Simulation summary

1. TiSi3O8 (space group C2, No. 5), neutral Si-site vacancy (site 1 of 2), supercell size: 24 atoms: DFT-PBEsol average outward breathing displacement of the defect's nearest neighbours 0.155 angstrom, largest displacement of a host atom 0.886 angstrom
2. Ti3Sr2BaO9 (space group P-3m1, No. 164), neutral Ti-site vacancy (site 1 of 2), supercell size: 30 atoms: DFT (r2SCAN) average outward breathing displacement of the defect's nearest neighbours 0.180 angstrom, largest displacement of a host atom 0.229 angstrom
3. Sn5La8P (space group I-4, No. 82), neutral La-site vacancy (9-fold site), supercell size: 28 atoms: DFT (r2SCAN) average outward breathing displacement of the defect's nearest neighbours -0.024 angstrom, largest displacement of a host atom 0.478 angstrom
4. zinc-blende tin carbide, neutral antisite C on the Sn sublattice, supercell size: 32 atoms: DFT (r2SCAN) average outward breathing displacement of the defect's nearest neighbours -0.473 angstrom, largest displacement of a host atom 0.473 angstrom
5. ZrHf2Sc3N6 (space group C2/m, No. 12), neutral N-site vacancy (site 2 of 2), supercell size: 36 atoms: DFT (r2SCAN) average outward breathing displacement of the defect's nearest neighbours 0.073 angstrom, largest displacement of a host atom 0.100 angstrom
6. Mg2Zn3SSe4 (space group R3m), neutral Mg vacancy (site 2 of 2), 40-atom cell: DFT (r2SCAN) average outward breathing displacement of the defect's nearest neighbours -0.046 angstrom, largest displacement of a host atom 0.065 angstrom
7. Sn4Ir3RhCa2 (space group P-4m2, No. 115), neutral Ir-site vacancy (4-fold site), supercell size: 30 atoms: DFT (r2SCAN) average outward breathing displacement of the defect's nearest neighbours -0.197 angstrom, largest displacement of a host atom 0.203 angstrom
8. ordered LiCdP0.5Sb0.5 (space group R3m, No. 160), neutral Li-site vacancy (4-fold site), supercell size: 24 atoms: DFT (r2SCAN) average outward breathing displacement of the defect's nearest neighbours -0.008 angstrom, largest displacement of a host atom 0.111 angstrom
9. GeSi2 (space group P6_3/mmc, No. 194), neutral Si-site vacancy (next to 4 Si), supercell size: 36 atoms: DFT (r2SCAN) average outward breathing displacement of the defect's nearest neighbours -0.245 angstrom, largest displacement of a host atom 0.577 angstrom
10. Co9MnV2 (space group P4/mmm, No. 123), neutral antisite Mn on the Co sublattice (site 1 of 4), supercell size: 48 atoms: DFT (r2SCAN) (remark: doubtful) average outward breathing displacement of the defect's nearest neighbours 0.046 angstrom, largest displacement of a host atom 0.098 angstrom
11. Cu2IrMg (space group P4/mmm, No. 123), neutral antisite Mg on the Cu sublattice, supercell size: 32 atoms: DFT (r2SCAN) average outward breathing displacement of the defect's nearest neighbours 0.040 angstrom, largest displacement of a host atom 0.088 angstrom
12. ordered Cd0.75Zn0.25S0.25Se0.75 (space group Amm2, No. 38), neutral Cd-site vacancy (next to 1 S and 3 Se), supercell size: 32 atoms: DFT (r2SCAN) average outward breathing displacement of the defect's nearest neighbours -0.146 angstrom, largest displacement of a host atom 0.208 angstrom
13. In4Pd3Pt (space group R3, No. 146), neutral antisite Pd on the In sublattice (next to 6 In, 6 Pd and 1 Pt), supercell size: 32 atoms: DFT (r2SCAN) average outward breathing displacement of the defect's nearest neighbours -0.022 angstrom, largest displacement of a host atom 0.187 angstrom
14. Nb3Ti5C4 (space group Cm, No. 8), neutral C-site vacancy (site 1 of 3), supercell size: 24 atoms: DFT (r2SCAN) average outward breathing displacement of the defect's nearest neighbours 0.035 angstrom, largest displacement of a host atom 0.099 angstrom
15. cadmium pyrophosphate (Cd2P2O7) (space group P-1, No. 2), neutral P-site vacancy (site 2 of 2), supercell size: 44 atoms: hybrid DFT (HSE06) average outward breathing displacement of the defect's nearest neighbours -0.071 angstrom, largest displacement of a host atom 0.808 angstrom
16. Au4ScMg2Sr (space group R-3m, No. 166), neutral antisite Mg on the Sc sublattice, supercell size: 32 atoms: DFT-PBEsol average outward breathing displacement of the defect's nearest neighbours -0.023 angstrom, largest displacement of a host atom 0.058 angstrom
17. Pt5SrSb (space group P-1, No. 2), neutral Sr-site vacancy (18-fold site), supercell size: 42 atoms: DFT (r2SCAN) average outward breathing displacement of the defect's nearest neighbours -0.136 angstrom, largest displacement of a host atom 0.636 angstrom
18. Y2PTe (space group R-3m, No. 166), neutral Te-site vacancy, supercell size: 28 atoms: DFT (r2SCAN) average outward breathing displacement of the defect's nearest neighbours -0.030 angstrom, largest displacement of a host atom 0.043 angstrom
19. Zn3Ni8Zr (space group P3m1, No. 156), neutral Zn-site vacancy (next to 12 Ni and 4 Zn), supercell size: 36 atoms: DFT (r2SCAN) average outward breathing displacement of the defect's nearest neighbours -0.032 angstrom, largest displacement of a host atom 0.239 angstrom
20. D022 niobium trialuminide, neutral antisite Al on the Nb sublattice, supercell size: 36 atoms: DFT (r2SCAN) average outward breathing displacement of the defect's nearest neighbours 0.009 angstrom, largest displacement of a host atom 0.025 angstrom
21. Fe6ZrP4 (space group P-6m2, No. 187), neutral P-site vacancy (6-fold site), supercell size: 33 atoms: DFT-PBEsol average outward breathing displacement of the defect's nearest neighbours -0.019 angstrom, largest displacement of a host atom 0.095 angstrom
22. La2Ir2Cu (space group C2/m), neutral Cu vacancy, 30-atom cell: DFT (r2SCAN) average outward breathing displacement of the defect's nearest neighbours 0.098 angstrom, largest displacement of a host atom 0.099 angstrom
23. Ag3Cu2 (space group R-3m), neutral Ag vacancy (next to 9 Ag and 3 Cu), 35-atom cell: DFT (r2SCAN) average outward breathing displacement of the defect's nearest neighbours -0.048 angstrom, largest displacement of a host atom 0.081 angstrom
24. ordered KNaS0.5Se0.5 (space group P4mm, No. 99), neutral antisite Se on the S sublattice, supercell size: 48 atoms: hybrid DFT (HSE06) (remark: doubtful: the result may have an error that comes from the set-up or the analysis) average outward breathing displacement of the defect's nearest neighbours 0.058 angstrom